Calculated properties

- cyclo[C(CH<sub>2</sub>CH<sub>3</sub>)(SiI)CHCHCHCH](ads) on CoSi<sub>2</sub>(110), Co/Si-terminated: rev-vdW-DF2 minimum bond length from adsorbed-species silicon to surface cobalt 2.15 Å, shortest Si-Si bond length at the adsorbate/surface interface 2.40 Å, minimum bond length from adsorbed-species iodine to surface cobalt 2.82 Å, minimum bond length from adsorbed-species carbon to surface silicon 1.95 Å, r<sub>max</sub>(C–C), adsorbate-internal bonds 1.57 Å, r(C–Si) within the adsorbate 1.93 Å